Calculated properties

BaO12Ru3 (R3c), (01-12) surface by RPBE (remark: relaxed again to an a axis 11% longer than its try's) => H adsorption energy (RPBE) -0.56 eV
CoSnY (Pnma), (101) surface by RPBE => H adsorption energy (RPBE) -0.85 eV, OH adsorption energy (RPBE) -1.63 eV, H adsorption energy minus OH adsorption energy (RPBE) 0.78 eV
BaCu3Ni2 (P6/mmm), (10-10) surface by RPBE => H adsorption energy (RPBE) -0.41 eV
Co4Fe5 (I4/mmm), (110) surface, slab: large by RPBE => H adsorption energy (RPBE) -0.45 eV, CH3 adsorption energy (RPBE) 0.67 eV, H adsorption energy minus CH3 adsorption energy (RPBE) -1.11 eV